First-principles data

crystal & space group & case & theory & remark & result \\
\hline
hexagonal Co4Ni3Pd & No. 187 & - & DFT (LDA) & - & density of states within about 0.2 eV of the Fermi level 1.035 states/eV per atom; spin polarisation near the Fermi level -69.31 %; largest spin moment on one atom 1.689 μB \\
monoclinic Sn2Si4GeC & No. 6 & applied [001]–[010] shear of +2.25% & DFT-r2SCAN & - & density of states within about 0.2 eV of the Fermi level 0.082 states/eV per atom; energy relative to the unstrained cell 1.788 meV/atom; shear stress 1.218 GPa \\
orthorhombic Ti (titanium) & No. 66 & - & DFT-HSE06 & - & density of states within about 0.2 eV of the Fermi level 1.321 states/eV per atom \\
tetragonal Cs2Eu2PAs & No. 99 & - & MGGAC & - & density of states within about 0.2 eV of the Fermi level 2.675 states/eV per atom; spin polarisation near the Fermi level 100 %; largest spin moment on one atom 6.614 μB \\
CaRu2BPb2 & P4/mmm & - & MVS & - & density of states within about 0.2 eV of the Fermi level 0.305 states/eV per atom \\
orthorhombic CSi4 & No. 44 & - & DFT-r2SCAN & - & density of states within about 0.2 eV of the Fermi level 0.047 states/eV per atom; shear modulus (Hill average) 89.18 GPa; Young's modulus (Hill average) 213.4 GPa; Poisson's ratio (Hill average) 0.197; Vickers hardness (empirical estimate) 13.47 GPa; longitudinal speed of sound in a polycrystal 9.440 km/s \\
tetragonal Cs2MgPbP2 & No. 115 & - & LDA (VWN) & - & density of states within about 0.2 eV of the Fermi level 0.224 states/eV per atom \\
tetragonal La2Ni3MnPb4 & No. 115 & - & AM05 & not the ground state & density of states within about 0.2 eV of the Fermi level 0.720 states/eV per atom; largest spin moment on one atom 3.662 μB \\
monoclinic HfPd2Se6 & No. 12 & under biaxial strain of -1% in the (010) plane & rev-vdW-DF2 & - & density of states within about 0.2 eV of the Fermi level 0.140 states/eV per atom \\
RuIr6Ni & P4/mmm & - & LDA (VWN) & - & density of states within about 0.2 eV of the Fermi level 1.031 states/eV per atom \\
rhombohedral TaNb2W4Mo & No. 166 & - & BLYP & - & density of states within about 0.2 eV of the Fermi level 0.509 states/eV per atom \\
trigonal MgCeNi2P2 & No. 164 & - & HSE12s & - & density of states within about 0.2 eV of the Fermi level 0.120 states/eV per atom \\
Fe2CoAl2Ga2 & Fmmm & -1.5% biaxial strain in the (001) plane & r²SCAN-L & - & density of states within about 0.2 eV of the Fermi level 0.397 states/eV per atom \\
rhombohedral Mn2PdNiSb2 & No. 160 & under biaxial strain of +1% in the (0001) plane & DFT (LDA) & - & density of states within about 0.2 eV of the Fermi level 0.260 states/eV per atom; spin polarisation near the Fermi level 87.73 %; largest spin moment on one atom 3.918 μB \\
cubic TiOsFeAl & No. 216 & under biaxial strain of +3.6% in the (001) plane & WC & - & density of states within about 0.2 eV of the Fermi level 0.764 states/eV per atom; mean Fermi velocity 2.525 10⁵ m/s; spin polarisation near the Fermi level -72.49 %; largest spin moment on one atom 1.053 μB \\
hexagonal TaMo2Te6 & No. 187 & - & DFT-r2SCAN & - & density of states within about 0.2 eV of the Fermi level 0.300 states/eV per atom \\
NbC2 & P6/mmm & - & DFT-HSE06 & - & density of states within about 0.2 eV of the Fermi level 0.383 states/eV per atom; mean Fermi velocity 9.562 10⁵ m/s \\
Lu3C2 & P-3m1 & - & r²SCAN+SOC & - & density of states within about 0.2 eV of the Fermi level 0.399 states/eV per atom \\
tetragonal YMn2GeSi & No. 107 & - & DFT-r2SCAN & - & density of states within about 0.2 eV of the Fermi level 0.570 states/eV per atom; spin polarisation near the Fermi level -20.33 %; largest spin moment on one atom 2.599 μB \\
NbAg2 & Immm & on the lattice of NbPt2 & HISS & - & density of states within about 0.2 eV of the Fermi level 0.383 states/eV per atom; mean Fermi velocity 5.086 10⁵ m/s \\
tetragonal CoSn2 (cobalt distannide) & No. 140 & under uniaxial strain of +3% in the [100] direction & DFT (LDA) & - & density of states within about 0.2 eV of the Fermi level 0.537 states/eV per atom \\
rhombohedral W2PtAl3 & No. 166 & in the Ta2PtAl3 lattice & PBEsol+SOC & - & density of states within about 0.2 eV of the Fermi level 0.520 states/eV per atom \\
tetragonal AuBiOSe & No. 129 & in the AgBiOSe lattice & DFT (LDA) & - & density of states within about 0.2 eV of the Fermi level 0.139 states/eV per atom \\
hexagonal Hf4C2AsSe & No. 187 & - & vdW-DF3-opt1 & - & density of states within about 0.2 eV of the Fermi level 0.333 states/eV per atom \\
UCo5Si3 & P4/mmm & +0.75% biaxial strain in the (001) plane & r²SCAN-L & - & density of states within about 0.2 eV of the Fermi level 0.612 states/eV per atom; spin polarisation near the Fermi level 33.77 %; largest spin moment on one atom 1.915 μB \\
Li2RhGa & F-43m & - & N12 & - & density of states within about 0.2 eV of the Fermi level 0.335 states/eV per atom; mean Fermi velocity 7.709 10⁵ m/s \\
hexagonal Sc3CoIn & No. 194 & under uniaxial strain of -0.8% in the [1-100] direction & r²SCAN-L & - & density of states within about 0.2 eV of the Fermi level 0.944 states/eV per atom \\
A15 V3Pt & No. 223 & under biaxial strain of -2% in the (001) plane & DFT-r2SCAN & - & density of states within about 0.2 eV of the Fermi level 1.310 states/eV per atom; energy relative to the unstrained cell 17.18 meV/atom; mean in-plane stress, positive in tension -10.52 GPa \\
LuMn2Sn2 & I4/mmm & - & HISS & not the ground state & density of states within about 0.2 eV of the Fermi level 0.451 states/eV per atom; largest spin moment on one atom 4.100 μB \\
TaMoSi3C5 & P3m1 & - & MVS & - & density of states within about 0.2 eV of the Fermi level 0.296 states/eV per atom \\
rock-salt yttrium arsenide & No. 225 & - & MS2 & - & density of states within about 0.2 eV of the Fermi level 0.095 states/eV per atom \\
trigonal Ta4V5 & No. 164 & in the Ta4Nb5 lattice & DFT-r2SCAN & - & density of states within about 0.2 eV of the Fermi level 1.215 states/eV per atom; spin polarisation near the Fermi level -64.56 %; largest spin moment on one atom 1.669 μB \\